DFT results

At the HSE06 level, the Ge2Rh4Y(001) surface in P42/mnm (t_film = 5.8 Å) shows a work function of 4.44 eV.

At the BEEF-vdW level, the Ta10W(001) surface in C2/m (t_film = 18.5 Å) shows a work function of 4.16 eV.

According to r²SCAN, the (100) surface of BaNiGa3 in I4mm (8.8 Å film) has a work function of 3.37 eV.

At the r2SCAN+D4 level, the (010) surface of Ag2GaS3 in Cc (12.0 Å film) shows a work function of 6.19 eV.

According to HSE06, a (001) film of IrRh2 (thickness ~11 Å, Pt replacing the outermost Ir atoms) has a work function of 5.50 eV.

At the HSEsol level, the Ag3Ga3Mg(10-11) surface in R-3m (t_film = 12.6 Å) shows a work function of 4.41 eV.

According to HSE12s, the Co3Pd2Pt(100) surface in C2/m (t_film = 16.4 Å) has a work function of 4.32 eV.

According to LDA, a (001) film of Sr2TcO4 (about 13 Å thick) has a work function of 1.90 eV.

At the PBEsol level, the Ir3Ru(11-20) surface in R-3m (t_film = 4.0 Å) shows a work function of 4.90 eV.

According to HSE06, the (010) surface of Ba3Ge4 in Immm (7.5 Å film) has a work function of 3.24 eV.

According to LDA, the Ga2VZn(100) surface in I-4m2 (t_film = 3.6 Å) (remark: doubtful: the cells may be in different spin or electronic states, so their differences needn't come from the stated change) has a work function of 4.14 eV.

According to PBEsol, the (101) surface of MgHf2Ir3 in P4/mmm (6.0 Å film) has a work function of 3.98 eV.

According to r²SCAN, the GeIrMnRu(110) surface in F-43m (t_film = 6.3 Å) has a work function of 4.61 eV.

According to MS0, the NY2(11-20) surface in R-3m (t_film = 8.7 Å) has a work function of 3.13 eV.

According to HSE06, the AlCu4Sc5(101) surface in P4/mmm (t_film = 12.6 Å) has a work function of 3.58 eV.

According to PBEsol, the F6LiRbRh(11-20) surface in P312 (t_film = 10.5 Å) has a work function of 6.69 eV.

At the r²SCAN level, the In2Rh2Sn(100) surface in P4/mbm (t_film = 10.6 Å) shows a work function of 4.46 eV.

According to HISS, the GaTi3(100) surface in Pmmn (t_film = 9.2 Å) has a work function of 4.52 eV.

According to r²SCAN, the PdTa(110) surface in P4/nmm (t_film = 7.0 Å) has a work function of 4.51 eV.

At the OFR2 level, a (010) film of Ni2PPd (thickness ≈ 8 Å, indices referred to the ordered cell, Li substituted for the outermost Pd) shows a work function of 3.46 eV.

According to r²SCAN, the GaPt5Zn4(110) surface in P4/mmm (t_film = 8.0 Å) has a work function of 4.77 eV.

According to PBEsol, the NOZr3(0001) surface in R-3 (t_film = 5.2 Å) has a work function of 4.36 eV.

According to HSEsol+SOC, the Sn2Ta(0001) surface in P6422 (t_film = 9.8 Å) has a work function of 4.35 eV.

According to PBEsol, the AsSc3Se2(010) surface in C2/m (t_film = 5.7 Å) has a work function of 3.62 eV.